## amorphous indium-zinc oxide (2:1 In:Zn), In atom (bonded to 5 O; to 6 O without the defect; 2.31 Å from the defect) at an O vacancy (charge +2; the missing O was bonded to 3 In and 1 Zn; nearest metals In at 2.3 Å, In at 2.5 Å, In at 2.6 Å, In at 2.8 Å and Zn at 2.9 Å)
r²SCAN results
remark: not checked against measurements; a learned potential made the glass; includes a lasting rearrangement of the glass; without the cell's charged background, about 0.2 eV higher per unit of positive charge; with the core hole its sign may differ
initial-state contribution to the In 1s binding energy shift from the average over In atoms in the defect-free film: 0.30 eV
initial-state contribution to the In 1s binding energy shift, referenced to the same atom with no defect present: 0.01 eV

## B-Ta2O5, As_Ta
r²SCAN results
remark: this charge state isn't settled
Bader charge of the As atom in charge state +2: 2.88 e

## bare Cu(111), Cl atom (bonded to W, and to 2 Cu of the surface; one of 2 alike) of intact adsorbed WCl5, coverage 1.14 per nm²
RPBE ΔSCF on r²SCAN+rVV10 geometries results
remark: its lab check passed, but had no case like this; may be in another magnetic state
Cl 2p3/2 BE (vs. E_F, one-point calibration to experiment): 198.24 eV

## bare Si0.5Ge0.5(100), with buckled dimers (p(2×2)), etch step (*Ge)2(*SiF)GeF → (*Ge)2GeF2 + *Si (F moving from its neighbour; once the site has reacted with 1 F2), 1.22 nm² cell
transition-state theory on r²SCAN+rVV10 results
remark: this method missed its lab check on barriers; one random arrangement of the alloy
log₁₀ k at 25 °C (barrier crossing, k in s⁻¹): -27.9
log₁₀ k at 250 °C (barrier crossing, k in s⁻¹): -10.2
log₁₀ k at 600 °C (barrier crossing, k in s⁻¹): -0.8

## alpha-Al2O3 [R-3c], C_Al-Zn_Al complex, charge +3, spin 3/2, about C3 symmetry, nucleus: O with 4 Al at 1.87 to 2.00 Å, 2.28 Å from the atom with the most spin, mean of 3 alike
PBEsol on HSE06 geometries results
remark: a state with opposed spins is lower; the ground state is unsure
Fermi contact hyperfine coupling a_iso of ¹⁷O: -6.78 MHz
electron–nuclear dipolar coupling constant T for ¹⁷O (A∥ = A_iso + 2T): -9.74 MHz
quadrupolar coupling constant χ of oxygen-17: 3.20 MHz
N↑ − N↓ in the atom's Voronoi cell: 0.178 electrons

## β-ZrF4(100) carrying one extra ZrF4 formula unit, reaction Zr(CO)2* + 4 F* → ZrF4(CO)2(g) at the added Zr atom (originally bonded to 6 F), 1.54 nm² slab cell
rev-vdW-DF2//r²SCAN+rVV10 results
remark: not checked against measurements
energy change on desorption of the etch product: 1.54 eV

## pristine Rh(111) slab, band of the symmetric Ti-Cl stretch of Cl bonded to Rh and Ti (one mode per cell) at the reacting site before the step TiCl3* → TiCl2* + Cl* (earlier: TiCl4 dissociates at its bond to Cl), 1.0 nm² per periodic cell
r²SCAN+rVV10 results
remark: not checked against measurements
IR intensity per cell with the field normal to the surface: 15 km/mol

## HfO2 [Pca2_1], Lu_Hf, charge +1, spin 1, about C1 symmetry, nucleus: Hf with 7 O at 2.05 to 2.21 Å, 2.16 Å from the atom with the most spin
DD-PBE0 on HSE06 geometries results
remark: a lower, rearranged state exists; the electron may be partly the host's own; the isotropic part lacks core polarization
¹⁷⁷Hf isotropic hyperfine parameter a_iso: -10.3 MHz
¹⁷⁷Hf anisotropic hyperfine parameter b (A∥ = a + 2b): 0.35 MHz

## (101) surface of α-cristobalite SiO2 with 4.9 Q³ silanols/nm², band of the torsion of OH bonded to Hf (the lower in wavenumber of 2 such; one mode per cell) at the reacting site after the step O-Hf(C5H5)(NMe2)(OH)* + H2O → O-Hf(C5H5)(OH)2* + HNMe2 (earlier: HfCp(NMe2)3 binds at O-H and loses NMe2 as HNMe2, then H2O replaces the grafted group's NMe2 with OH, releasing HNMe2), 1.6 nm² per periodic cell
rev-vdW-DF2 results
remark: not checked against measurements; the product may have lower forms; less sure, as it couples to atoms that were held
IR intensity per cell with the field normal to the surface: 46 km/mol

## bare (111) face of Cu2O, surface Cu atom (bonded to O, and to O of the adsorbate; 0.6 Å below the adsorbate-free surface's top heavy atom) beside intact adsorbed acetylacetone (enol), θ = 0.81 nm⁻²
r²SCAN ΔSCF on r²SCAN+rVV10 geometries results
remark: its lab check passed, but had no case like this; another termination may be more stable; the surface is metastable, as it has a lower form; includes a rearrangement of the slab; less sure for a transition metal in a compound
Cu 2p3/2 core-level shift with respect to the substrate line: 0.28 eV
ΔBE_initial(Cu 2p3/2) vs. substrate peak: -0.02 eV
core-hole screening contribution to the Cu 2p3/2 BE shift relative to the substrate signal: 0.30 eV

## a C dangling bond (backed by three Si) near the interface of SiO2 on the polar faces of 4H-SiC, 0.8 Å into the 4H-SiC from interface 2, the C face, (000-1), of 4H-SiC against SiO2, total charge -1, reaction: C-H → bare C + H in a nearby bond
HISS + transition-state theory with a kT/h prefactor results
remark: one path at one site in one model; the bonds that change differ from those named; the same calculation in HSE06 missed its lab check
log10 of the ZPE-corrected forward rate constant in s⁻¹ at 125 °C: -25.9
log10 of the ZPE-corrected forward rate constant in s⁻¹ at 400 °C: -9.8
log10 of the ZPE-corrected reverse rate constant in s⁻¹ at 125 °C: -17.0
log10 of the ZPE-corrected reverse rate constant in s⁻¹ at 400 °C: -4.5

## ZrC [Fm-3m], F_i, kick-out configuration with F on the C site, in equilibrium with 1 bar HF and 1 bar H2, provided no compound precipitates
RPBE on rescaled r²SCAN geometries results
remark: not checked against measurements
log10 of the fluorine solubility (atoms per host atom) at 100 °C: -34.0
log10 of the fluorine solubility (atoms per host atom) at 400 °C: -20.3
log10 of the fluorine solubility (atoms per host atom) at 800 °C: -13.9

## 4H-SiC, Ir_Si, 4H polytype, charge 0, spin 1/2, on the hexagonal site of Si, about Cs symmetry, nucleus: Si with 4 C at 1.88 to 1.90 Å, 3.1 Å from the atom with the most spin, mean of 2 alike
r²SCAN on HSE06 geometries results
N↑ − N↓ in the atom's Voronoi cell: 0.007 electrons

## SiCl3CH3(ads) on Ti5Si3(0001) with Si/Ti termination
detailed balance with unit sticking on r²SCAN+rVV10//rev-vdW-DF2 results
remark: the same calculation in rev-vdW-DF2 missed its lab check on binding energies; run without spin, with rev-vdW-DF2's change with spin added; the program warned about an electronic state
log10(k_d/s⁻¹) for desorption at 200 °C: 5.8
log10(k_d/s⁻¹) for desorption at 300 °C: 7.7
log10(k_d/s⁻¹) for desorption at 400 °C: 8.9

## the aqueous cleavage of the Ge-H bond of GeH3-H by OH⁻ with N(CH3)4⁺, 3 further explicit waters, etchant at 1 mol/L, its parts already together, associative path
LC-ωPBE-D3(BJ)/SMD//B3LYP-D4 results
remark: this method missed its lab check; rough, as its top isn't a saddle; ωB97M-V's barriers for Ge and SiGe are far above those from measured etch rates
ΔG‡ at 25 °C (maximum rise in G from the reactants or any prior minimum): 119.6 kJ mol⁻¹
log10 of the per-bond transition state theory rate in s⁻¹ at 25 °C with 1 M preformed etchant complex: -8.2

## MgZn7Se8 [F-43m], Au_i, alloy with an ordered atomic arrangement
HSE06 results
remark: a lower state may be missing; spin-orbit coupling matters here, and is left out; less sure for a partly filled d or f shell; the host's gap may be too narrow; this method missed its lab check
(+/0) thermodynamic transition level above the valence band edge: 2.47 eV
(+/0) thermodynamic transition level below the conduction band edge: 0.03 eV

## β-Ga2O3 [C2/m], Ca on Ga's site next to In on Ga's site, charge -1, on the Ga site with 6 O at 1.94 to 2.07 Å
r²SCAN results
O Bader charge averaged over 2 atoms located 1.5 Å from the center of the defect: -1.33 e
O Bader charge averaged over 2 atoms located 2.5 Å from the center of the defect: -1.31 e
O Bader charge averaged over 2 atoms located 2.7 Å from the center of the defect: -1.31 e
Ga Bader charge averaged over 2 atoms located 2.7 Å from the center of the defect: 2.00 e
O Bader charge averaged over 3 atoms located 3.4 Å from the center of the defect: -1.31 e
O Bader charge (one atom, 3.5 Å from the defect center): -1.32 e

## amorphous gallium-zinc oxide (2:1 Ga:Zn), Zn atom (bonded to 4 O; 3.51 Å from the defect) at an O vacancy holding two H (charge +2; as one H on metal and a hydroxyl; the missing O was bonded to 2 Ga and 2 Zn; nearest metals Ga at 1.7 Å, Ga at 2.3 Å, Zn at 2.4 Å, Zn at 2.5 Å and Ga at 3.5 Å)
r²SCAN results
remark: such values missed their lab check; a learned potential made the glass
nuclear quadrupole coupling constant C_Q of ⁶⁷Zn: -12.1 MHz
quadrupolar asymmetry: 0.58

## amorphous gallium-zinc oxide (1:2 Ga:Zn), Ga atom (bonded to 4 O; 2.99 Å from the defect) at an O vacancy (charge +2; the missing O was bonded to 3 Zn; nearest metals Zn at 1.8 Å, Zn at 1.9 Å, Ga at 3.0 Å, Ga at 3.1 Å and Ga at 3.2 Å)
r²SCAN results
remark: not checked against measurements; a learned potential made the glass; includes a lasting rearrangement of the glass; without the cell's charged background, about 0.2 eV higher per unit of positive charge; with the core hole its sign may differ
initial-state contribution to the Ga 1s binding energy shift from the average over Ga atoms in the defect-free film: 0.28 eV
initial-state contribution to the Ga 1s binding energy shift, referenced to the same atom with no defect present: 0.43 eV

## monoclinic ZrO2 [P2_1/c], Y_Zr-H_i complex, charge-state-specific ground-state geometry
HSE06 results
remark: not checked against measurements
lowest eigenvalue of the elastic dipole tensor in charge state 0 (positive for lattice expansion): 5.1 eV
second-largest principal component of the elastic dipole tensor for charge state 0 (positive if the defect expands the lattice): 9.0 eV
largest principal value of the elastic dipole tensor in charge state 0 (positive for lattice expansion): 14.0 eV

## β-Si3N4(0001) with 6.0 F and 6.0 NH per nm², ligand transfer F* + AlCl(CH3)2 → CH3* + AlFCl(CH3), which hands CH3 to a top Si atom (originally bonded to 3 N and 1 F), 1.50 nm² cell
r²SCAN+rVV10 results
Bader atomic charge of the reacting silicon atom in the transition-state structure: 3.15 e
Bader atomic charge of the reacting fluorine atom in the transition-state structure: -0.93 e
Bader atomic charge of the reacting aluminum atom in the transition-state structure: 2.46 e
Bader atomic charge of the reacting carbon atom in the transition-state structure: -0.81 e

## Cl diffusion along the coincidence interface of Mo(110) with N-terminated WC-type TaN(0001), commensurate 15:14 interface supercell, rotated 0.4°, TaN strained 1.4%/-0.7%
RPBE results
remark: the same calculation in r2SCAN missed its lab check; an idealized interface
relative energy of substitutional Cl, referenced to the most stable Cl state there: 0.00 eV
relative energy of the substitutional Cl–vacancy pair on Mo sites, referenced to the most stable Cl state there: 0.78 eV
energy difference between the Cl interstitial or interstitialcy and the most stable state of Cl there: 1.07 eV

## zincblende ZnSe, Ir_Zn
r²SCAN with HSE06 band edges results
q_max (stable charge states): 2 e
minimum stable charge q_min: -1 e

## the reaction MoO(OH)Cl2* → MoOCl2* + OH* on Mo/Si-terminated tetragonal MoSi2(110)
RPBE//rev-vdW-DF2 results
intrinsic activation energy of the surface step, from the adsorbed reactant: 0.88 eV

## sinoite (Si2N2O), diffusion of interstitial Pt, path: the lowest for long-range travel along one line, charge 0
r²SCAN results
remark: a rival form or path lies close; not checked against measurements
ΔV_m (> 0 if the migration barrier rises under compression): 2.1 Å3
strain derivative of the migration barrier for biaxial strain in the (001) plane (tensile positive): -36 meV/%
slope of the hopping barrier versus tensile strain for uniaxial loading along [100]: 15 meV/%

## Mo3Si [Pm-3n], Sn_Si, element-rich limits at μ_i = μ_i(pure element) or where a vacancy formation energy reaches zero, other compounds neglected
r²SCAN results
remark: not checked against measurements
solution energy of Sn under Mo-rich conditions, relative to bulk Sn: 0.41 eV
solution energy of Sn under Si-rich conditions, relative to bulk Sn: 1.74 eV

## Ru/o-ZrO2/Ru stack in short circuit ((111)-oriented Pca2_1 film, (0001)-oriented metal), 6 cation planes thick, hcp Ru strained to fit the film, abrupt single-domain model, polarization counted from cubic fluorite, with 1/2 O removed and 1/2 F added for each outermost cation at its top interface, polarized away from the top interface, at the interface that the polarization points away from
r²SCAN+rVV10 results
remark: not checked against measurements
maximum protrusion of film oxygen beyond the film's outermost cations: 0.83 Å

## AlN(10-10), with one NH2 on each top Al and one H on each top N, surface N atom (bonded to H and Al, and to Ta of the adsorbate; accepting an H bond from N, donating an H bond to N; level with the adsorbate-free surface's top heavy atom) beside the adsorbed product of the step N-H* + N-Ta(NH2)4* → (N)2Ta(NH2)3* + NH3 (earlier: TaCl5 binds at N-H and loses Cl as HCl, then NH3 replaces the grafted group's Cl with NH2, releasing HCl (four times)), coverage 1.08 per nm²
r²SCAN on r²SCAN+rVV10 geometries results
remark: one NH2 had gained or lost an atom beforehand, which the equation doesn't show; the product may have lower forms
Q_Bader of N (ground state): -1.72 e
QTAIM charge of N in the presence of the core hole, including the hole's charge: -1.43 e

## WC [P-6m2], diffusion of interstitial N, N on the C site with that C atom displaced, fastest direction (nearly isotropic), 1 bar N2, dilute limit, no compound formation
PBEsol + harmonic transition-state theory on rescaled r²SCAN geometries and vibrations results
remark: not checked against measurements; a lower path may have been missed
log10 permeability in atoms/(m·s) at 100 °C: -64.4
log10 permeability in atoms/(m·s) at 400 °C: -27.4
log10 permeability in atoms/(m·s) at 800 °C: -10.2

## bare Ge(100), with buckled dimers (p(2×2)), Cl atom (bonded to Si; Cl-Si 2.04 Å; one of 4 alike) of intact adsorbed Si2Cl6, coverage 0.78 per nm²
HSE06 ΔSCF on r²SCAN+rVV10 geometries results
remark: not checked against measurements; at best metastable, as a reacted form is lower
E_B(Cl 2p3/2) − E_B(Cl 2p3/2, Cl bonded to Si in Si2Cl6 gas): -2.24 eV

## amorphous gallium-zinc oxide (5:1 Ga:Zn), O atom (bonded to 3 Ga; 2.45 Å from the defect) at an O vacancy (charge +2; the missing O was bonded to 3 Ga; nearest metals Ga at 1.8 Å, Ga at 1.9 Å, Ga at 2.6 Å, Ga at 3.2 Å and Ga at 3.3 Å)
r²SCAN results
remark: not checked against measurements; a learned potential made the glass; includes a lasting rearrangement of the glass; without the cell's charged background, about 0.2 eV higher per unit of positive charge; with the core hole its sign may differ
initial-state contribution to the O 1s binding energy shift from the average over O atoms in the defect-free film: 0.06 eV
initial-state contribution to the O 1s binding energy shift, referenced to the same atom with no defect present: -0.17 eV

## Mo [Im-3m], ordered alloy with Sc on 1 of 16 Mo sites, neutral Mo15Sc cell of symmetry Pm-3m
r²SCAN results
remark: good to about 1 Å³
ΔV per Sc atom vs. the undoped host: 2.8 Å3